First-principles data

PBE run on CoNiF4 in Cmmm, no. 65, ε_biax = +3.6% in the (001) plane finished: net magnetization = 0.17 μB/atom
r²SCAN run on Gd2EuO3 in Imm2, no. 44, uniaxial [100] strain of +4.5%, laterally clamped finished: net magnetization = 0.00 μB/atom